Calculated properties

We ran r2SCAN on Sc2ZrInN [P4/mmm] and found that its R(450 nm) is 54 %, its R(550 nm) is 52 %, its R(633 nm) is 53 % and its R(650 nm) is 52 %.
When Co2MnAl [P4/mmm] is calculated with r2SCAN, the R(450 nm) is 51 %, the R(550 nm) is 47 %, the R(633 nm) is 47 % and the R(650 nm) is 46 %.
When Mg3InGa7 [Cmcm] is calculated with r2SCAN, the R(450 nm) is 78 %, the R(550 nm) is 74 %, the R(633 nm) is 74 % and the R(650 nm) is 74 %.
We ran r2SCAN on ScNiRuIn [Pmmm] and found that its R(450 nm) is 45 %, its R(550 nm) is 49 %, its R(633 nm) is 55 % and its R(650 nm) is 56 %.
We ran r2SCAN on Ba2In2Ga [C2/m] and found that its R(450 nm) is 45 %, its R(550 nm) is 42 %, its R(633 nm) is 46 % and its R(650 nm) is 47 %.
We ran r2SCAN on YAu2Zn6 [P4/mmm] and found that its R(450 nm) is 61 %, its R(550 nm) is 69 %, its R(633 nm) is 68 % and its R(650 nm) is 67 %.
When KIn4 [I4/mmm] is calculated with r2SCAN, the R(450 nm) is 55 %, the R(550 nm) is 64 %, the R(633 nm) is 60 % and the R(650 nm) is 60 %.
We ran r2SCAN on Th2CuAuAl6 [P4mm] and found that its R(450 nm) is 58 %, its R(550 nm) is 55 %, its R(633 nm) is 58 % and its R(650 nm) is 59 %.